Calculated properties

1. VRh₃Ga₂ [P4/mmm], Zn incorporated on the Ga sublattice (Zn_Ga), 1 in 8: r2SCAN meta-GGA DOS near EF (about ±0.4 eV) 0.559 states/eV per atom
2. NbW₂(010) surface [Cmmm], 13.5 Å film: HSE06 hybrid DFT (remark: doubtful: it includes the strain energy of another functional's geometry) surface energy 3.16 J m⁻²